When Ca₂Pd₅Zn₂Bi [P4/mbm, No. 127] is calculated with r2SCAN, the N_3d(EF) of Ca in states/(eV·Ca atom) is 0.13, the N_4d(EF) of Pd in states/(eV·Pd atom) is 0.10, the N_3d(EF) of Zn in states/(eV·Zn atom) is 0.006, the N_6s(EF) of Bi in states/(eV·Bi atom) is 0.072 and the N_6p(EF) of Bi in states/(eV·Bi atom) is 0.26. When FePd3Pt4 [C2/m] is calculated with r2SCAN, the N_3d(EF) of Fe in states/(eV·Fe atom) is 0.53, the N_4d(EF) of Pd in states/(eV·Pd atom) is 0.80 and the N_5d(EF) of Pt in states/(eV·Pt atom) is 0.81. When Mg₃ZrCo₈ [R3m, No. 160] is calculated with r2SCAN, the N_4d(EF) of Zr in states/(eV·Zr atom) is 0.66 and the N_3d(EF) of Co in states/(eV·Co atom) is 1.04. When YNi₉Si₃ [C2/m, No. 12] is calculated with r2SCAN, the N_4d(EF) of Y in states/(eV·Y atom) is 0.37, the N_3d(EF) of Ni in states/(eV·Ni atom) is 0.69 and the N_3p(EF) of Si in states/(eV·Si atom) is 0.33. We ran r2SCAN on LaAuInGa [F4̄3m, No. 216] and found that its N_4p(EF) of Ga in states/(eV·Ga atom) is 0.34. We ran r2SCAN on YVRu₂ [P4/mmm, No. 123] and found that its N_4d(EF) of Y in states/(eV·Y atom) is 0.45, its N_3d(EF) of V in states/(eV·V atom) is 0.93 and its N_4d(EF) of Ru in states/(eV·Ru atom) is 0.46. When NiZnSi [P4/nmm, No. 129] is calculated with r2SCAN, the N_3d(EF) of Ni in states/(eV·Ni atom) is 0.61, the N_3d(EF) of Zn in states/(eV·Zn atom) is 0.017 and the N_3p(EF) of Si in states/(eV·Si atom) is 0.51. We ran r²SCAN+rVV10 on GaSbTe₂ [R3̄m, No. 166] and found that its N_4s(EF) of Ga in states/(eV·Ga atom) is 0.005, its N_4p(EF) of Ga in states/(eV·Ga atom) is 0.033, its N_5s(EF) of Sb in states/(eV·Sb atom) is 0.001, its N_5p(EF) of Sb in states/(eV·Sb atom) is 0.060, its N_5s(EF) of Te in states/(eV·Te atom) is 0.001 and its N_5p(EF) of Te in states/(eV·Te atom) is 0.014. When Sm₇Rh₃ [P6₃mc, No. 186] is calculated with r2SCAN, the N_5d(EF) of Sm in states/(eV·Sm atom) is 1.04 and the N_4d(EF) of Rh in states/(eV·Rh atom) is 0.24. We ran r2SCAN on Sc2RhAl3 [R-3m] and found that its N_3d(EF) of Sc in states/(eV·Sc atom) is 0.95, its N_4d(EF) of Rh in states/(eV·Rh atom) is 0.45 and its N_3p(EF) of Al in states/(eV·Al atom) is 0.25. We ran r2SCAN on Ba2BiCuO6 [I4/mmm] and found that its N_5d(EF) of Ba in states/(eV·Ba atom) is 0.002, its N_6s(EF) of Bi in states/(eV·Bi atom) is 0.008, its N_6p(EF) of Bi in states/(eV·Bi atom) is 0.001, its N_3d(EF) of Cu in states/(eV·Cu atom) is 0.039 and its N_2p(EF) of O in states/(eV·O atom) is 0.082. We ran r2SCAN on Ni₇Si₂Sb [I4/mmm, No. 139] and found that its N_3d(EF) of Ni in states/(eV·Ni atom) is 0.47, its N_3p(EF) of Si in states/(eV·Si atom) is 0.27, its N_5s(EF) of Sb in states/(eV·Sb atom) is 0.043 and its N_5p(EF) of Sb in states/(eV·Sb atom) is 0.42. When La₃W₂N₆ [I4/mmm, No. 139] is calculated with r2SCAN, the N_5d(EF) of La in states/(eV·La atom) is 0.27, the N_4f(EF) of La in states/(eV·La atom) is 0.099, the N_5d(EF) of W in states/(eV·W atom) is 0.85 and the N_2p(EF) of N in states/(eV·N atom) is 0.15. When La₄Bi₂N [P2₁/m, No. 11] is calculated with r²SCAN+rVV10, the N_5d(EF) of La in states/(eV·La atom) is 0.84, the N_4f(EF) of La in states/(eV·La atom) is 0.070, the N_6s(EF) of Bi in states/(eV·Bi atom) is 0.007, the N_6p(EF) of Bi in states/(eV·Bi atom) is 0.062 and the N_2p(EF) of N in states/(eV·N atom) is 0.055. We ran r2SCAN on Y₃ZnAl₃ [C2/m, No. 12] and found that its N_4d(EF) of Y in states/(eV·Y atom) is 0.75, its N_3d(EF) of Zn in states/(eV·Zn atom) is 0.013 and its N_3p(EF) of Al in states/(eV·Al atom) is 0.28. We ran r2SCAN on LaZrGa₃ [Cmcm, No. 63] and found that its N_5d(EF) of La in states/(eV·La atom) is 0.74, its N_4f(EF) of La in states/(eV·La atom) is 0.056, its N_4d(EF) of Zr in states/(eV·Zr atom) is 0.96, its N_4s(EF) of Ga in states/(eV·Ga atom) is 0.010 and its N_4p(EF) of Ga in states/(eV·Ga atom) is 0.16.